{"formula": "gas-phase protolysis Si(CH3)3(N(CH3)2) + CH3C(O)OH → Si(CH3)3(OC(CH3)(O)) + HN(CH3)2", "xc": "transition-state theory with Eckart tunneling on ωB97M-V//ωB97X-D3(BJ)", "remark": "this method missed its lab check on rates; overstated, as the saddle lies below the reactants", "log10 P_rxn (per collision, T = 100 °C, high-pressure limit)": -8.7, "log10 P_rxn (per collision, T = 200 °C, high-pressure limit)": -8.4, "log10 P_rxn (per collision, T = 300 °C, high-pressure limit)": -8.1, "log10 P_rxn (per collision, T = 400 °C, high-pressure limit)": -8.0}
{"formula": "O impurity at the bcc-W Σ19(116)[1-10] STGB", "case": "areal solute density 1/0.62 nm⁻²", "xc": "DFT (PBEsol)", "remark": "only its sign in r2SCAN was checked against measurements", "Rice-Wang embrittlement energy per solute atom, signed negative for embrittlers and positive for cohesion enhancers, solute at its lowest-energy site on either fracture surface [eV]": -1.69}
{"formula": "amorphous phase of In-Ga-Zn-O with 3:2:1 cation stoichiometry", "case": "O atom (bonded to 2 In and 2 Ga; to 2 In and 1 Ga without the defect; 3.30 Å from the defect) at an O vacancy holding one H (charge -1; as H on metal; the missing O was bonded to 2 In and 1 Ga; nearest metals In at 1.9 Å, In at 2.1 Å, Ga at 2.4 Å, Ga at 3.3 Å and Ga at 3.4 Å)", "xc": "r2SCAN meta-GGA", "remark": "not checked against measurements; a learned potential made the glass; it may ionize in a larger cell; metals trap two of the electrons, and in HSE06 such forms are almost never as stable as charge +1; without the cell's charged background, about 0.2 eV higher per unit of positive charge; with the core hole its sign may differ", "initial-state ΔBE(O 1s) vs. the O mean in the defect-free film [eV]": -0.12, "O 1s binding energy shift in the initial-state approximation, relative to the same atom without the defect [eV]": 0.03}
{"formula": "HfO2 on (001)-oriented Si", "case": "Si atom (bonded to 1 O at 1.60 Å and 3 Si at 2.33 to 2.53 Å; bonded to the added O; 0.5 Å into the Si from the interface) at a Si dangling bond (backed by three Si) with added O (charge -1; 0.1 Å into the amorphous HfO2 from the interface) in a stack", "xc": "HSE06 hybrid DFT", "remark": "one small model of the interface", "ground-state intrinsic atomic orbital (IAO) charge on the silicon atom [e]": 0.60}
{"formula": "thermal ALD of ScSi on Sc/Si-terminated ScSi(010) (axes c < a < b) from Sc(MeCp)3, then SiHCl3, then H2", "case": "doses: 10 Pa for 2 s then 100 Pa for 10 s then 100 Pa for 10 s, with 5 s purges", "xc": "a mean-field microkinetic model on optB88-vdW//rev-vdW-DF2 (worse than guessing on published processes)", "remark": "this model missed its lab check; the model has no silicide that is richer in Si; growth from the precursor alone may be false; the precursor already loosens a ligand as it lands; the model has no sink for the precursor's carbon, so any that stays limits growth; some by-products' volatility is assumed; saturation is unsure, as dense layers rebuild the surface; self-limited growth, with solid C favoured", "net Sc gain per ALD cycle at a substrate temperature of 400 °C [atoms/nm²]": 0.29}
{"formula": "(10-10) facet of LaCl3", "case": "reaction La* + 3 Cl* + 2 HI(g) → La vacancy + LaClI2(g) + 2 HCl(g) at a top La atom (originally bonded to 8 Cl), lateral cell area of 1.96 nm²", "xc": "RPBE//r²SCAN+rVV10", "remark": "r2SCAN+rVV10 missed its lab check on which materials etch", "net reaction energy per atom removed [eV]": 2.31}
{"formula": "amorphous ternary oxide containing gallium and zinc in a mole ratio of 1 to 2", "case": "O atom (bonded to 2 Ga and 2 Zn; 4.00 Å from the defect) at an O vacancy holding one H (charge +1; as H on metal; the missing O was bonded to 1 Ga and 2 Zn; nearest metals Ga at 1.7 Å, Zn at 2.0 Å, Zn at 2.1 Å, Ga at 3.0 Å and Zn at 3.4 Å)", "xc": "r2SCAN meta-GGA", "remark": "such values missed their lab check; a learned potential made the glass", "¹⁷O quadrupolar coupling constant C_Q [MHz]": 3.70, "η (EFG)": 0.43}
{"formula": "yttrium aluminum garnet (YAG)", "case": "Sr_Y", "xc": "r2SCAN meta-GGA", "Bader charge on Sr for defect charge state q = -1 [e]": 1.58}
{"formula": "diamond (carbon)", "case": "Co_C, net spin moment: 0 μB for charge +1, 1 μB for charge 0", "xc": "r2SCAN meta-GGA", "remark": "such values missed their lab check", "reorganisation energy λ for q = +1, starting at the q = 0 equilibrium geometry [eV]": 0.25, "Huang–Rhys factor S for relaxation in charge state +1 from the geometry of charge state 0": 5.2, "effective phonon energy at charge +1, +1/0 configuration coordinate [meV]": 48, "reorganisation energy λ for q = 0, starting at the q = +1 equilibrium geometry [eV]": 0.23, "Huang–Rhys factor S for relaxation in charge state 0 from the geometry of charge state +1": 4.8, "effective phonon energy at charge 0, +1/0 configuration coordinate [meV]": 48}
{"formula": "the gas-phase dissociation SeCl(OSiMe3) → Se(OSiMe3) + Cl", "xc": "ωB97M-V//ωB97X-D3(BJ)", "remark": "not checked against measurements", "bond dissociation energy (BDE) at 0 K [eV]": 2.63}
{"formula": "the reaction CHCCHCH2CHC* → CCHCH2CHC* + CH* on Pt(111)", "xc": "optB88-vdW//rev-vdW-DF2", "remark": "the same calculation in rev-vdW-DF2 missed its lab check; the saddle has no imaginary mode on a rigid slab", "intrinsic activation energy of the surface step, from the adsorbed reactant [eV]": 1.03}
{"formula": "breakup of adsorbed acac into adsorbed CH3CCHC(CH3)O and adsorbed O on the Al-terminated NiAl(100) facet", "case": "acac: acetylacetonate", "xc": "rev-vdW-DF2", "remark": "this method missed its lab check", "intrinsic activation energy of the surface step, from the adsorbed reactant [eV]": 0.25}
{"formula": "rutile GeO2", "sg": "P42/mnm", "case": "interstitial Co", "xc": "DD-RSH-CAM", "remark": "a lower state may be missing; this method missed its lab check on levels", "free-to-bound emission linewidth at 300 K (hole capture in charge state +1) [eV]": 0.91}
{"formula": "CH3 on the Co/Si-terminated (100) facet of CoSi after preadsorption of 1.9 Cp rings per nm²", "case": "simulation cell of 1.56 nm² in the surface plane", "xc": "r²SCAN+rVV10//rev-vdW-DF2", "remark": "the same calculation in rev-vdW-DF2 missed its lab check on clean surfaces; the slab's lower magnetic state isn't used", "adsorption energy E_ads (negative = bound) [eV]": -2.21}
{"formula": "reaction NH3* → NH2* + H* on Ru(0001) precovered with 1.3 hfac per nm²", "case": "1.59 nm² cell, hfac: hexafluoroacetylacetonate", "xc": "optB88-vdW//rev-vdW-DF2", "remark": "not checked against measurements", "reaction energy relative to isolated adsorbed species, without coadsorbate interactions [eV]": 0.29}
{"formula": "amorphous ternary oxide containing gallium and zinc in a mole ratio of 5 to 1", "case": "O atom (bonded to 3 Ga at 1.85 to 2.06 Å) (the lower in coupling of 2 such), pristine, quenched model 6", "xc": "r2SCAN meta-GGA", "remark": "such values missed their lab check; a learned potential made the glass", "¹⁷O quadrupolar coupling constant C_Q [MHz]": 4.52, "η (EFG)": 0.21}
{"formula": "bond scission in a free SeCl(NiPr2) molecule to form SeCl and NiPr2", "xc": "B2GP-PLYP-D3(BJ)//ωB97X-D3(BJ)", "remark": "not checked against measurements", "bond dissociation energy (BDE) at 0 K [eV]": 2.38}
{"formula": "1.3×10²¹ cm⁻³ Be-doped SiC (polytype 4H, P63mc, C-site dopant fraction 2.78%)", "case": "periodic supercell, dopant charge state q = 0, k site next to 4 Si, undoped r2SCAN cell parameters, site point group 3m, SOC not included", "xc": "TASK on r²SCAN geometries", "remark": "not checked against measurements; another form is close in energy, and other methods may prefer it", "energy shift of the lowest minority-spin split CBM level relative to the undoped host [eV]": 0.112, "spectral weight, lowest split CBM level (minority spin) [%]": 72, "ΔE on doping, 2nd-lowest split CBM level (minority spin) [eV]": 0.339, "spectral weight of the next-to-lowest minority-spin level formed by the splitting of the bottom of the conduction band [%]": 22}
{"formula": "clean Cu2O(111)", "case": "O atom (bonded to H and C; donating an H bond to O) of intact adsorbed hexafluoroacetylacetone (enol), at a coverage of 0.81/nm²", "xc": "HSE06 ΔSCF on r²SCAN+rVV10 geometries", "remark": "not checked against measurements; another termination may be more stable; the surface is metastable, as it has a lower form; includes a rearrangement of the slab; at best metastable, as a reacted form is lower", "O 1s CLS relative to the O bonded to H and C in gas-phase hexafluoroacetylacetone (Hhfac) [eV]": -2.76}
{"formula": "F_O in amorphous Ga-Zn oxide (Ga:Zn = 2:1)", "case": "mean of the values at the individual sites", "xc": "HSE06 hybrid DFT", "remark": "a learned potential made the glass; not checked against measurements", "E_CBM - E(−/+) [eV]": -0.26}
{"formula": "bimolecular gas-phase exchange W(CH3)6 + GeH4 → WH(CH3)5 + GeH3CH3", "xc": "ωB97X-D3(BJ)", "distance between the W and C atoms of the reacting bond in the first reactant [Å]": 2.13, "Mayer bond order (MBO) of the reactive W–C bond in the first reactant": 1.09, "Hirshfeld atomic charge on tungsten in reactant 1 [e]": 0.64, "length of the reacting Ge–H bond in the second reactant [Å]": 1.53, "Mayer bond order of the reacting Ge-H bond in the second reactant": 0.96, "q(Ge) (Hirshfeld, second reactant) [e]": 0.24}
{"formula": "4H-SiC substrate with its polar faces covered by nitrided SiO2", "case": "Si atom (bonded to 4 O at 1.57 to 1.79 Å; 2.8 Å from the defect's centre; 5.0 Å into the amorphous SiO2 from the interface at the C face (000-1) of 4H-SiC) at an O vacancy (charge +2; 2.3 Å into the amorphous SiO2 from the interface at the C face (000-1) of 4H-SiC) in a stack", "xc": "HSE06 hybrid DFT", "remark": "one small model of the interface", "ground-state intrinsic atomic orbital (IAO) charge on the silicon atom [e]": 1.84}
{"formula": "pristine Cu(111)", "case": "one impact of a neutral 25 eV Cl atom, incident perpendicular to a 0 K slab, targeted 0.1 Å from the uppermost Cu atom, undeflected path passing 0.10 Å from a top Cu atom and 1.36 Å from one 2.1 Å below the top, depths positive below and negative above the uppermost host atom", "xc": "r²SCAN molecular dynamics", "remark": "one trajectory, not a mean", "depth z of the projectile 46.8 fs into the simulation [Å]": -2.15, "depth z of the projectile 64.2 fs into the simulation [Å]": -2.75, "depth z of the projectile 82.7 fs into the simulation [Å]": -3.26, "depth z of the projectile 103.6 fs into the simulation [Å]": -3.72, "depth z of the projectile 126.9 fs into the simulation [Å]": -4.11}
{"formula": "m-zirconia", "case": "Va_O–Nb_Zr center, charge 0, spin 1/2, on the O site with 4 Zr at a mean 2.21 Å, about C1 symmetry, nucleus: Zr with 6 O at 2.07 to 2.22 Å, 3.39 Å from the atom with the most spin", "xc": "r²SCAN on HSE06 geometries", "remark": "hardly checked against measurements for such a metal; the isotropic part lacks core polarization; in a test radical the isotropic part was over 25% off the all-electron value", "anisotropic component (A∥ − A_iso)/2 of the ⁹¹Zr hyperfine tensor [MHz]": 1.87}
{"formula": "divanadium nitride", "sg": "P-31m, No. 162", "case": "hafnium diffusing by the vacancy mechanism, substitutional on the V site, paired with a V vacancy, chemical potentials limited by the elemental phases or spontaneous vacancy formation, competing compounds neglected", "xc": "optB86b-vdW on r²SCAN geometries", "remark": "the same calculation in r2SCAN missed its lab check; diffusion in real samples may be far faster", "diffusion activation energy at the equilibrium vacancy concentration under V-rich conditions [eV]": 5.22, "diffusion activation energy at the equilibrium vacancy concentration under N-rich conditions [eV]": 3.57}
{"formula": "single Mn atom adsorbed on Ta(110) at a biaxial strain of −1.5%", "xc": "RPBE", "remark": "not checked against measurements", "lowest-barrier direction's hop activation energy [eV]": 0.301}
{"formula": "amorphous phase of In-Ga-Zn-O with 3:1:1 cation stoichiometry", "case": "In atom (bonded to 5 O at 2.05 to 2.34 Å), pristine, quenched model 5", "xc": "r2SCAN meta-GGA", "remark": "such values missed their lab check, which had only other elements; a learned potential made the glass", "¹¹⁵In NQCC (C_Q) [MHz]": 255, "η (EFG)": 0.82}
{"formula": "the second transition state in the aqueous cleavage of the Si-O bond of Si(NH2)(OH)2-OSiH3 (a cluster model of silicon oxynitride) by H3PO4 with H3O⁺", "case": "3 further explicit waters, etchant at 1 mol/L, its parts already together, associative path; at this point: Si-O forms", "xc": "ωB97M-V/SMD//B3LYP-D4", "WBI of the Si–O bond to the leaving group": 0.66, "IAO charge on the central Si atom [e]": 1.83, "IAO charge on the leaving O [e]": -1.03, "Wiberg index for the partially formed Si-O bond": 0.18}
{"formula": "α-cristobalite SiO2(101) surface with 4.9 single silanol groups/nm²", "case": "reaction O-Ta(OEt)4* + H2O → O-Ta(OH)(OEt)3* + EtOH (co-reactant's ligand exchange; following O-H* + Ta(OEt)5 → O-Ta(OEt)4* + EtOH; the grafted Ta is bonded to one O and one OH of the surface), periodic cell with a 1.63 nm² cross section", "xc": "transition-state theory on r²SCAN+rVV10", "remark": "this method missed its lab check on barriers; the products lie above the transition state", "common logarithm of the rate coefficient in s⁻¹ for reaction from the adsorbed state at T = 100 °C": 9.2, "common logarithm of the rate coefficient in s⁻¹ for reaction from the adsorbed state at T = 200 °C": 9.9, "common logarithm of the rate coefficient in s⁻¹ for reaction from the adsorbed state at T = 300 °C": 10.3, "common logarithm of the rate coefficient in s⁻¹ for reaction from the adsorbed state at T = 400 °C": 10.6}
{"formula": "cleavage of the SiF2-Si back bond (the Si-Si bond) by water with H3PO4 as helper on an edge of a ten-atom Si cluster capped with H, representing a Si(100) face, in aqueous solution", "case": "3 extra explicit H2O, [etchant] = 1 M, associative pathway", "xc": "ωB97M-V/C-PCM//B3LYP-D4", "remark": "this method missed its lab check", "G_rel of the reactant complex (RC) at 25 °C, with the infinitely separated reactants set to zero [kJ/mol]": 29.7, "free energy of TS1 with respect to the isolated reactants at 25 °C (Si–O formation with 2 H transfers) [kJ/mol]": 77.4, "ΔG(separated reactants → intermediate adduct) at 25 °C [kJ/mol]": 51.3, "relative Gibbs energy of TS2 at 25 °C (Si-Si bond cleavage and 2 H transfers, separated reactants = 0) [kJ/mol]": 98.2, "Gibbs free energy of the product complex relative to the separated reactants at 25 °C [kJ/mol]": -68.0}
{"formula": "amorphous ternary oxide containing gallium and zinc in a mole ratio of 1 to 1", "case": "O atom (bonded to 4 Zn; 3.10 Å from the defect) at an O vacancy holding one H (charge -1; as H on metal; the missing O was bonded to 1 Ga and 3 Zn; nearest metals Ga at 1.8 Å, Zn at 2.6 Å, Zn at 2.6 Å, Zn at 2.7 Å and Ga at 2.8 Å)", "xc": "r2SCAN meta-GGA", "remark": "such values missed their lab check; a learned potential made the glass; metals trap two of the electrons; includes a lasting rearrangement of the glass; the sign means little, as η is near 1", "¹⁷O quadrupolar coupling constant C_Q [MHz]": -1.94, "η (EFG)": 0.90}
{"formula": "bare Ti(0001) surface", "case": "surface Ti atom (bonded to 9 Ti, and to Cl of the adsorbate; level with the adsorbate-free surface's top heavy atom; one of 5 alike) beside the adsorbed product of the step MoCl5 → MoCl4* + Cl*, at a coverage of 0.84/nm²", "xc": "r²SCAN+rVV10", "remark": "the product may have lower forms", "d_min(Ti–Ti) [Å]": 2.77, "upper end of the Ti–Ti bond-length range [Å]": 3.01, "Ti–Cl(ads) bond length [Å]": 2.52}